First-principles data

r²SCAN run on trigonal CaLaCu2Si2 (calcium lanthanum copper silicide) (space group P-3m1, trigonal) finished: principal component of the electric field gradient at the calcium site = -1.06 ×10²¹ V/m², calcium electric field gradient (EFG) asymmetry parameter = 0.00, Ca quadrupolar coupling magnitude = 1.05 MHz, maximum calcium nuclear quadrupole resonance (NQR) frequency = 0.225 MHz, principal component of the electric field gradient at the lanthanum site = -3.90 ×10²¹ V/m², lanthanum electric field gradient (EFG) asymmetry parameter = 0.00
r2SCAN+rVV10 run on tetragonal RbPa2Br11 (rubidium protactinium bromide) (space group I4/mcm, tetragonal) finished: principal component of the electric field gradient at the rubidium site = 1.03 ×10²¹ V/m², rubidium electric field gradient (EFG) asymmetry parameter = 0.01, Rb quadrupolar coupling magnitude = 3.32 MHz, maximum rubidium nuclear quadrupole resonance (NQR) frequency = 1.66 MHz, principal component of the electric field gradient at the protactinium site = 17.6 ×10²¹ V/m², protactinium electric field gradient (EFG) asymmetry parameter = 0.16